Simulation summary

compound & symmetry & system & method & remark & highest power factor over relaxation time (300 K) [×10¹⁰ W/(m K² s)] & highest power factor over relaxation time (600 K) [×10¹⁰ W/(m K² s)] & highest power factor over relaxation time (900 K) [×10¹⁰ W/(m K² s)] \\
\hline
Ag$_2$Ga$_2$TeS$_3$ & C2, monoclinic & p-type conduction & HSE06 with spin–orbit coupling & - & 17 & 28 & 32 \\
delafossite-type CuTaN$_2$ & - & n-type carriers & r2SCAN with spin–orbit coupling & The undoped crystal's own electrons and holes change the coefficient by 10 μV/K or more up to 10¹⁸ per cm³ at 600 K and up to 10¹⁹ at 900 K, and the second set's often at heavier doping and lower temperature too. Those values hang on the gap, and on giving electrons and holes the same relaxation time. r2SCAN usually makes a gap too narrow. HSE06 gives these bands a gap of 1.45 eV & 28 & 62 & 97 \\